First-principles data

crystal	symmetry	functional	volume [Å³ per atom]
Ta8Ru3In	P4/mmm	MACE-MPA-0 (machine-learned potential)	17.4